ZrMoS2Te2 (Cm); LDA (remark: doubtful: it includes the strain energy of another functional's geometry); heat of formation -0.84 eV atom⁻¹
Hf2MoTi2S5Se5 (Cm); BEEF-vdW (remark: doubtful: it includes the strain energy of another functional's geometry); heat of formation -1.14 eV atom⁻¹
Sr2Pd4As3 (I-4m2); SCAN+rVV10 (remark: doubtful: it includes the strain energy of another functional's geometry); heat of formation -0.90 eV atom⁻¹
Zr3InC (Pm-3m); HSE06; heat of formation -0.66 eV atom⁻¹
Y2Sc6Sb3As5 (Imm2); PBEsol; heat of formation -1.22 eV atom⁻¹
FePtMn3Ni3 (Pm); PET-OMat-S (machine-learned potential); heat of formation -0.04 eV atom⁻¹
Co6Pd2FeNi (Amm2); PBEsol; heat of formation 0.06 eV atom⁻¹
ordered GaTe0.375Se0.625 (P3m1); MACE-MPA-0+D3(BJ) (machine-learned potential); heat of formation -0.48 eV atom⁻¹
Pd8Bi3P (Cm); HSE06; heat of formation -0.48 eV atom⁻¹
TaMoFe4 (P-3m1); PET-OMat-S (machine-learned potential); heat of formation -0.11 eV atom⁻¹
Mo2SSe2Te (Cm); PBEsol (remark: doubtful: it includes the strain energy of another functional's geometry); heat of formation -0.67 eV atom⁻¹
BaIr (P63/mmc); PET-OMat-S (machine-learned potential); heat of formation -0.23 eV atom⁻¹
MoBr4 (C2/m); MS2 (remark: doubtful: it includes the strain energy of another functional's geometry); heat of formation -0.60 eV atom⁻¹; vs lab value: MoBr4 (phase not stated): formation enthalpy -321 kJ/mol
Fe4PtNi (Pmmm); r2SCAN (remark: doubtful: it relaxed to a cell whose proportions differ from the given one's by over 8%); heat of formation -0.12 eV atom⁻¹
RbSnTe2S (P-1); LDA (remark: doubtful: it includes the strain energy of another functional's geometry); heat of formation -0.54 eV atom⁻¹
Ba2CuZn (P63/mmc); r2SCAN; heat of formation -0.12 eV atom⁻¹
Mg8N4H3F (R-3m); HSE06; heat of formation -0.87 eV atom⁻¹
CaSbF6 (R-3); SG4 (remark: doubtful: it includes the strain energy of another functional's geometry); heat of formation -2.79 eV atom⁻¹
ScSiSe3 (R-3), nanosheet, 1-layer slab; LDA (remark: doubtful: it includes the strain energy of another functional's geometry); heat of formation -1.03 eV atom⁻¹
NiV2Se6 (C2/m), nanosheet, 1-layer slab; r2SCAN+D3(BJ); heat of formation -0.51 eV atom⁻¹
NbMoWSe6 (Cm); PET-OMAD-S (machine-learned potential) (remark: doubtful: it includes the strain energy of another functional's geometry); heat of formation -0.74 eV atom⁻¹
MgLaYAg (P4mm); WC (remark: doubtful: it includes the strain energy of another functional's geometry); heat of formation -0.18 eV atom⁻¹
Ru3Ge (P63/mmc); MS-B86bl; heat of formation 0.10 eV atom⁻¹
SnTiS2Te2 (Imm2); r2SCAN; heat of formation -0.69 eV atom⁻¹
CsTl3Cd2Ti2O8 (P-4); PBEsol; heat of formation -1.76 eV atom⁻¹
InAl3P2SbAs (Cm); r2SCAN; heat of formation -0.49 eV atom⁻¹
Sn2PtSe6 (C2/m); optPBE-vdW (remark: doubtful: it includes the strain energy of another functional's geometry); heat of formation -0.35 eV atom⁻¹
BaSrPt (P3m1); r2SCAN+D3(BJ); heat of formation -0.64 eV atom⁻¹
Bi4Sb2Se4Te5 (Cm), nanosheet, 1-layer slab; r2SCAN+rVV10 (remark: doubtful: it includes the strain energy of another functional's geometry); heat of formation -0.22 eV atom⁻¹
Ba4Cd2As3P (Cm); PBEsol+D3(BJ) (remark: doubtful: it includes the strain energy of another functional's geometry); heat of formation -0.97 eV atom⁻¹
Hf2ZrIrN (Cmcm); PET-OMat-S (machine-learned potential); heat of formation -1.22 eV atom⁻¹
Rh2AgSn2 (P4/mbm); AM05 (remark: doubtful: it includes the strain energy of another functional's geometry); heat of formation -0.31 eV atom⁻¹